Computed values

Sc-Mg-Hf-Ag compound ScMgHfAg (space group P4mm, no. 99)
functional: r²SCAN
magnitude of C_Q(Mg): 1.99 MHz
highest ν_NQR(Mg): 0.597 MHz
electric field gradient V_zz at Hf: 6.59 ×10²¹ V/m²
η_Q(Hf): 0.00
magnitude of C_Q(Hf): 537 MHz
highest ν_NQR(Hf): 115 MHz

Cu4Ge2Si2Y3 (space group Immm, no. 71)
functional: r²SCAN
C_abs/V of a small sphere in water (400–700 nm): 12 μm²/μm³
C_abs/V of a small sphere in water (700–1350 nm): 5.0 μm²/μm³